Calculations on the Hf-O pair ($\mathrm{Hf_{La}}$–$\mathrm{O_{i}}$) in A-lanthanum sesquioxide (ground-state structure at each charge state q) with r2SCAN (remark: not checked against measurements) yield a defect relaxation volume in charge state -1 at E$_F$ = E$_{VBM}$ of 6.8 Å3, a relaxation volume for q = -1, E$_F$ at the CBM of 6.5 Å3, a change in formation energy per unit tensile biaxial strain in the (001) plane for charge state -1 with the Fermi level at the valence band maximum of 61 meV/% and a strain sensitivity of the charged-state formation energy at the VBM, q = -1, uniaxial tensile stress along [100], signed per unit tensile strain of 12 meV/%.
With r2SCAN, we obtain for the Ga-Li pair ($\mathrm{Ga_{As}}$–$\mathrm{Li_{i}}$) in cubic gallium monoarsenide (ground-state structure at each charge state q) (remark: the spin is unsure) a defect relaxation volume in charge state +1 at E$_F$ = E$_{VBM}$ of 12.6 Å3, a relaxation volume for q = +1, E$_F$ at the CBM of 30.3 Å3, a lower bound over defect orientations of the formation energy change per unit tensile biaxial strain in the (001) plane, charge +1, Fermi level at VBM of -102 meV/%, a largest (most positive) strain derivative of the formation energy among defect orientations, (001) biaxial tension, charge state +1, Fermi level at the valence band maximum of -46 meV/%, a rate of change of the formation energy with uniaxial-stress tensile strain along [110], q = +1, Fermi energy at the valence band edge, lowest value over orientations of -68 meV/% and a max. dE_f/dε over orientations (uniaxial stress ∥ [110], tensile ε > 0, q = +1, E$_F$ = E$_{VBM}$) of 21 meV/%.
Calculations on the C-S pair ($\mathrm{C_{O}}$–$\mathrm{S_{O}}$) in α-quartz silicon(IV) oxide (ground-state structure at each charge state q) with HSE06 (remark: not checked against measurements) yield a relaxation volume in charge state 0 of 7.8 Å3, a rate of change of formation energy with (001) in-plane biaxial tensile strain at charge 0 of -3 meV/%, a strain derivative of the defect formation energy for uniaxial stress along [100] (tensile strain positive), charge state 0, minimum over defect orientations of -55 meV/% and a rate of change of the formation energy with uniaxial-stress tensile strain along [100], q = 0, highest value over orientations of 27 meV/%.
Calculations on the Na-Na pair ($\mathrm{Na_{Zn}}$–$\mathrm{Na_{Zn}}$) in B4 zinc monoxide (ground-state structure at each charge state q) with r2SCAN (remark: the pair may not be bound; not checked against measurements) yield a defect relaxation volume in charge state -2 at E$_F$ = E$_{VBM}$ of 9.0 Å3, a relaxation volume for q = -2, E$_F$ at the CBM of 5.7 Å3, a change in formation energy per unit tensile biaxial strain in the (001) plane for charge state -2 with the Fermi level at the valence band maximum of -106 meV/%, a rate of change of the formation energy with uniaxial-stress tensile strain along [100], q = -2, Fermi energy at the valence band edge, lowest value over orientations of -30 meV/% and a max. dE_f/dε over orientations (uniaxial stress ∥ [100], tensile ε > 0, q = -2, E$_F$ = E$_{VBM}$) of -27 meV/%.